Calculated properties

Compound; Case; Functional; Result
aqueous [CrO3(H3PO4)]; "tetrahedral, singlet, ligand bound by 1 phosphoryl O, protonated at phosphoryl O ×3; ligand, in any protonation state: phosphate"; B3LYP-D4/C-PCM with no outer waters; "oxygen–hydrogen bond length for the most positive hydrogen 0.977 angstrom; zero point energy EZP 156.4 kJ/mol; co-ordination number of the chromium centre 4"
monocation [La(C₂H₃O₂)(OH)(H₂O)₇]⁺ in water solution; "capped square antiprismatic, singlet, ligand bound by 1 carboxyl O; ligand, in any protonation state: acetate"; B3LYP-D4/C-PCM with no outer waters; "oxygen–hydrogen bond length for the most positive hydrogen 0.970 angstrom; zero point energy EZP 599.8 kJ/mol; co-ordination number of the lanthanum centre 9"
aqueous [MoO(C3H2O4)(H2O)3]; "distorted octahedral, singlet, ligand bound by 2 carboxyl O; ligand, in any protonation state: malonate"; B3LYP-D4/C-PCM with no outer waters; "oxygen–hydrogen bond length for the most positive hydrogen 0.972 angstrom; zero point energy EZP 347.3 kJ/mol; co-ordination number of the molybdenum centre 6"
[WO(H₂PO₄)(OH)₂(H₂O)₂] in aqueous solution; "distorted octahedral, doublet, ligand bound by 1 phosphoryl O, protonated at phosphoryl O ×2; ligand, in any protonation state: phosphate"; B3LYP-D4/C-PCM with no outer waters; "oxygen–hydrogen bond length for the most positive hydrogen 0.974 angstrom; zero point energy EZP 312.0 kJ/mol; co-ordination number of the tungsten centre 6"
[Au(NH₂OH)(OH)] in aqueous solution; "linear, singlet, ligand bound by 1 amine N, protonated at O on N; ligand, in any protonation state: hydroxylamine"; B3LYP-D4/C-PCM with no outer waters; "oxygen–hydrogen bond length for the most positive hydrogen 0.973 angstrom; zero point energy EZP 146.6 kJ/mol; co-ordination number of the gold centre 2"
[Co(HSO₄)(H₂O)₅]²⁺(aq); "octahedral, singlet, ligand bound by 1 sulfuryl O, protonated at sulfuryl O; ligand, in any protonation state: sulfate"; B3LYP-D4/C-PCM with no outer waters; "oxygen–hydrogen bond length for the most positive hydrogen 0.977 angstrom; zero point energy EZP 424.3 kJ/mol; co-ordination number of the cobalt centre 6"
aqueous [Sb(C10H13N2O8)]; "roughly square pyramidal, singlet, ligand bound by 2 amine N and 3 carboxyl O, protonated at carboxyl O; ligand, in any protonation state: ethylenediaminetetraacetate"; B3LYP-D4/C-PCM with no outer waters; "oxygen–hydrogen bond length for the most positive hydrogen 0.977 angstrom; zero point energy EZP 657.6 kJ/mol; co-ordination number of the antimony centre 5"
aqueous [Co(C3H2O4)2(H2O)2]⁻; "octahedral, singlet, ligand bound by 4 carboxyl O; ligand, in any protonation state: malonate"; B3LYP-D4/C-PCM with no outer waters; "oxygen–hydrogen bond length for the most positive hydrogen 0.973 angstrom; zero point energy EZP 426.5 kJ/mol; co-ordination number of the cobalt centre 6"
[AsO₂(C₃H₂O₄)(OH)]²⁻ in aqueous solution; "tetrahedral, singlet, ligand bound by 1 carboxyl O; ligand, in any protonation state: malonate"; B3LYP-D4/C-PCM with no outer waters; "oxygen–hydrogen bond length for the most positive hydrogen 1.025 angstrom; zero point energy EZP 193.9 kJ/mol; co-ordination number of the arsenic centre 4"
aqueous-phase [In(C₆H₅N₃)₂(H₂O)₄]3+; "octahedral, singlet, ligand bound by 2 ring N, protonated at ring N ×2; ligand, in any protonation state: benzotriazole"; B3LYP-D4/C-PCM with no outer waters; "oxygen–hydrogen bond length for the most positive hydrogen 0.974 angstrom; zero point energy EZP 836.4 kJ/mol; co-ordination number of the indium centre 6"
[NbO(C₃H₂O₄)(C₃H₃O₄)(H₂O)₂] in aqueous solution; "distorted pentagonal bipyramidal, singlet, ligand bound by 4 carboxyl O, protonated at carboxyl O; ligand, in any protonation state: malonate"; B3LYP-D4/C-PCM with no outer waters; "oxygen–hydrogen bond length for the most positive hydrogen 0.973 angstrom; zero point energy EZP 458.1 kJ/mol; co-ordination number of the niobium centre 7"
[Hg(C₃H₄N₂)₂(H₂O)₂]²⁺(aq); "roughly seesaw, singlet, ligand bound by 2 ring N, protonated at ring N ×2; ligand, in any protonation state: imidazole"; B3LYP-D4/C-PCM with no outer waters; "oxygen–hydrogen bond length for the most positive hydrogen 0.970 angstrom; zero point energy EZP 510.0 kJ/mol; co-ordination number of the mercury centre 4"